DFT results

trigonal CrMnNaF$_{6}$ (space group P321, No. 150) by r²SCAN+U => second-order elastic constant C$_{11}$ 98.7 GPa, second-order elastic constant C$_{12}$ 48.2 GPa, second-order elastic constant C$_{13}$ 47.0 GPa, second-order elastic constant C$_{33}$ 63.0 GPa, second-order elastic constant C$_{44}$ 25.5 GPa, second-order elastic constant C$_{14}$ -1.7 GPa
Pd2PtAgAu4 (space group P4/mmm) by r2SCAN => second-order elastic constant C$_{11}$ 195 GPa, second-order elastic constant C$_{12}$ 145 GPa, second-order elastic constant C$_{13}$ 157 GPa, second-order elastic constant C$_{33}$ 192 GPa, second-order elastic constant C$_{44}$ 57.9 GPa, second-order elastic constant C$_{66}$ 43.2 GPa